cubic Al1 Ni1 (space group Pm-3m), self-supporting film (orientation (110), thickness 1.82 nm), slab of 9 atomic layers, ordered O adlayer (8.6 atoms/nm²) on the top surface, 300 K, transport along [001]; r²SCAN (remark: not checked against measurements); conductance per unit width in the ballistic limit 19.9 G₀/nm; area-specific ballistic conductance G_bal/A 0.847 ×10¹⁵ S/m²; bulk-normalized ballistic conductance per area 0.858; relative conductivity σ/σ_bulk (constant-τ approximation, same τ for both) 0.636; G_bal/G_bal,clean along the same crystal direction 0.868
interstitial O2 in an amorphous In–Ga–Zn oxide with atomic ratio In:Ga:Zn = 1:3:6, site by a void, relaxed structure for q = 0: triplet O2, zero metal coordination on each O; DD-PBE0 (remark: a learned potential made the glass; not checked against measurements, and a related check on crystals missed; one site in one model; includes a lasting rearrangement of the glass); effective correlation energy U_eff 0.17 eV
H/Ru(0001) (1 ML, fcc hollow), C atom (in C11H24N3Zr, which has no bond to the surface; bonded to 3 H and N; C-N 1.45 Å; one of 5 alike) of reacted ZrCp(NMe2)3 (turned into C11H24N3Zr (with H from the slab, with no bond to the surface)), adsorption density 0.99 nm⁻²; r2SCAN on r2SCAN+rVV10 geometries (remark: other products may be lower; the hole is probably overscreened in this small cell; a charge-transfer final state, so the main line may lie higher); Bader atomic charge q(C) in the core-hole final state, hole charge counted -0.80 e; core-hole-induced increase in the adsorbate's Bader electron count (overestimates CT) 0.56
P21/c monoclinic phase of ZrO2 with Ga dopants at 6.25% of cation sites and charge-neutralizing O vacancies at 1.56% of sites, coherent with the (001) plane of the polar phase at 0% biaxial strain, in its own most stable orientation, one SQS supercell (Zr30Ga2O63); LDA (remark: not checked against measurements); one third of the trace of the static dielectric tensor at fixed strain 19.4; clamped out-of-plane static dielectric constant with the long axis normal to the film and the 2-fold axis in-plane 16.5; ⟨ε∞⟩ 5.25; smallest principal static relative permittivity, strain-clamped 16.2; intermediate principal static dielectric constant at constant strain 20.7; largest eigenvalue of the static dielectric tensor at fixed strain 21.4
HfCo2Si2 (space group I4/mmm), r2SCAN structure; r2SCAN with spin–orbit coupling; vF (Fermi-surface average) 5.23 ×10⁵ m/s
H + N system (two neutral atoms in free space), lowest-energy state found, classical scattering from the repulsive branch, as a function of c.m. collision energy; scalar-relativistic MP2 (remark: not checked against measurements); cross section for momentum transfer at an energy of 100 eV 0.380 Å²; cross section for momentum transfer at an energy of 300 eV 0.143 Å²; cross section for momentum transfer at an energy of 1000 eV 0.0334 Å²
the gas-phase dissociative ionization e⁻ + Te(OEt)2 → Te(OEt) + OEt⁺ (rearranged) + 2 e⁻; r2SCAN-D4//ωB97X-D3(BJ) (remark: not checked against measurements); thermochemical threshold Eth(0 K) 8.60 eV
Al2O3 on cation-terminated In0.5Ga0.5As(001), O atom (bonded to 3 Al at 1.78 to 1.79 Å; 2.5 Å from the defect's centre; 5.7 Å into the amorphous Al2O3 from the interface) at an O vacancy (charge +2; 4.5 Å into the amorphous Al2O3 from the interface) in a stack; HSE (remark: one small model of the interface; the alloy is an ordered stand-in); IAO atomic charge of oxygen in the electronic ground state -0.89 e
gaseous FeI2, name: iron diiodide; ωB97M-V//ωB97X-D3(BJ); change in anion energy upon geometry optimization from the neutral structure -0.03 eV
O vacancy decorated with 2 H atoms near the amorphous Al2O3/amorphous InGa3Zn2O8 interface, depth in a-Al2O3 = 5.2 Å, relative to interface 1; HSE (remark: one site in one model; the passivant doesn't stay bonded at the defect); net spin polarization N↑ − N↓ in charge state +4 0.00 μB
gaseous ZrCl2(OEt)⁻, anion of: dichloro(ethoxo)zirconium; ωB97M-V//ωB97X-D3(BJ); spin multiplicity of the lowest electronic state 1
Si(100)-(2×1) with H-Si-Si-H surface dimers (one H per dimer atom), reaction Si(nPr)(OMe)3 → Si(nPr)(OMe)2* + OMe* (opening one of the surface's Si-Si bonds; Si(nPr)(OMe)3 = trimethoxy(propyl)silane), surface cell area 1.18 nm², p = 10 Pa; transition-state theory on rev-vdW-DF2//r2SCAN+rVV10 (remark: this method missed its lab check on sticking probabilities; with estimated vibrations); base-10 logarithm of the unimolecular rate constant from the adsorbed state in s⁻¹ at 250 °C -6.4